We ran PBEsol on the (010) surface of Sr2PtZn (space group Amm2) (4.4 Å film) and found that its calculated E$_g$ is 0.00 eV.